Simulation summary

Task: estimate the r2SCAN+rVV10 result for a neutral Ag-on-Mn antisite in MnPt2Ag [P4/mmm] (32-atom cell).
Answer: density of states within about 0.4 eV of the Fermi level 0.462 states/eV per atom, spin polarisation near the Fermi level -2.02 %, net spin moment of the cell 4.524 μB and largest spin moment on one atom 4.106 μB

Task: estimate the DFT (LDA) result for a Co substitutional on Ni (next to 9 Ni and 3 Pd) in rhombohedral Ni2PdPt [R-3m, rhombohedral] (25% Co).
Answer: density of states within about 0.4 eV of the Fermi level 1.454 states/eV per atom, spin polarisation near the Fermi level -42.76 %, net spin moment of the cell 4.264 μB and largest spin moment on one atom 1.771 μB

Q: What does r2SCAN+rVV10+SOC give for Ga substituting for Si in Pt3Si [Pnma] (1 in 8)?
A: The density of states within about 0.4 eV of the Fermi level is 0.315 states/eV per atom.

Q: What does DFT-HSE06 give for a Pd substitutional on Ag (14-fold site) in tetragonal Sn2Ag6Sr [P4/mmm, tetragonal] (1 in 24)?
A: The density of states within about 0.4 eV of the Fermi level is 0.259 states/eV per atom.

Q: What does optB88-vdW give for a Hf substitutional on Zr in tetragonal NiIr2Zr [P4/mmm, tetragonal] (25% Hf)?
A: The density of states within about 0.4 eV of the Fermi level is 0.811 states/eV per atom.

Q: What does WC give for an Au substitutional on Al in G-phase Al12Mn (8.33% Au)?
A: The density of states within about 0.4 eV of the Fermi level is 0.437 states/eV per atom.

Q: What does DFT-HSE06 give for hexagonal Zn6HfSc2 [P6/mmm, hexagonal]?
A: The density of states within about 0.4 eV of the Fermi level is 0.514 states/eV per atom.

Q: What does r2SCAN+rVV10 give for orthorhombic NiPt2Ta [F222, orthorhombic]?
A: The density of states within about 0.4 eV of the Fermi level is 0.437 states/eV per atom.

Q: What does DFT-r2SCAN give for a Bi substitutional on Ti in cubic AuTi3H3 [Pm-3n, cubic] (1 in 12)?
A: The density of states within about 0.4 eV of the Fermi level is 0.546 states/eV per atom.

Task: estimate the DFT-r2SCAN result for a neutral Xe interstitial in cubic Yb4As3 (28-atom cell).
Answer: density of states within about 0.4 eV of the Fermi level 0.350 states/eV per atom

Task: estimate the DFT-PBEsol result for orthorhombic SnPd5As2 [Immm, orthorhombic].
Answer: density of states within about 0.4 eV of the Fermi level 0.506 states/eV per atom

Task: estimate the DFT-PBEsol result for In6CPN [P-1].
Answer: density of states within about 0.4 eV of the Fermi level 0.245 states/eV per atom and energy of mixing from In6CN2 and In6CP2 in the C2/m structure 26.24 meV/atom